DFT results

According to r²SCAN, BaZrO₂ (Pma2) has a net magnetic moment μ of 0.00 μB/atom.

At the r²SCAN level, Fe₆Ni₂N (P4/mmm) shows a formation energy from the elements of 0.03 eV/atom.

At the r²SCAN level, MgInO₂ (Immm) shows a cell volume per atom of 13.1 Å^3/atom.

According to r²SCAN, SrNiC (I4/mmm) has a formation energy from the elements of 0.09 eV/atom.